Calculated properties

Within r2SCAN+D3(BJ), sulfur on the iodine site in calcium diiodide [#166] (1 out of 24) is found to have an a-axis length of 4.477 angstrom, a length of lattice vector c of 21.00 angstrom, an average of the 3 shortest interatomic distances from the doping site of 2.782 angstrom and a per-atom volume change ΔV/V0 of -0.574 %. Within HISS, mercury on the gallium site in HfTi₂Ga₂ [#127] (x_Hg = 6.25%) (remark: doubtful: the cells may differ in a second way, such as a distortion that only some of them made, so their differences needn't come from the stated change) is found to have a density of electronic states g(E) within roughly 0.4 eV on either side of the Fermi level of 0.610 states/eV per atom. Within LDA, a neutral indium vacancy (site 4 of 5) in In₅GaP₃As₃ [#25] (24 atoms per supercell, pure elements as reference) (remark: doubtful: it includes the strain energy of another functional's geometry) is found to have a formation energy E_f of 3.55 eV. Within r²SCAN, Mg₅Ga₄Al₄ [#87] is found to have a formation energy per atom of -0.09 eV/atom. Within r²SCAN, Mg₂CdHgSeTe₃ [#6] is found to have a direction-averaged hole mass mh (harmonic mean) of 0.396 m_e, a Voigt–Reuss–Hill shear modulus of 13.86 GPa, an isotropic Young's modulus in the Voigt–Reuss–Hill (VRH) scheme of 37.37 GPa, a ΔH_mix relative to Mg₂Cd₂SeTe₃ (Pm) and Mg₂Hg₂SeTe₃ (Pm) of 0.183 meV/atom, a Hill-averaged Poisson ratio of 0.348 and a vL (polycrystal) of 3.376 km s⁻¹. Within SevenNet-l3i5 (machine-learned potential), Ga substituting for As (site 1 of 3) in La2RhCo3As4 [C222] (1 in 12) is found to have a substitution energy E_sub of 0.60 eV. Within r²SCAN, niobium on the titanium site in Ti₂InN MAX phase (1 out of 16) is found to have a density of electronic states g(E) within roughly 0.4 eV on either side of the Fermi level of 0.501 states/eV per atom. Within LDA, a neutral Cd vacancy in Li2CdGeS4 [Pmn21] (32-atom cell) is found to have a net μ_spin per cell of 2 μ_B and a highest spin moment of any atom of 0.419 μ_B. Within HSE06, selenium on the oxygen site (next to 1 Cu) in Ba₂CuO₃ [#71] (1 out of 15) is found to have a density of electronic states g(E) within roughly 0.4 eV on either side of the Fermi level of 0.094 states/eV per atom. MgTi₂C [#160] was studied in PBEsol, where its wavenumber of the lowest-lying optical phonon at the Brillouin zone centre (negative if imaginary) equals 114.3 1/cm. Ba₂Au [#140] was studied in PET-MAD-S 1.6 (machine-learned potential), where its incompressibility equals 24 GPa. Within PBEsol, a (110)-oriented surface of Sc₂HfCu [#123] (slab thickness = 6.7 Å) is found to have a vacuum work function of 3.42 eV.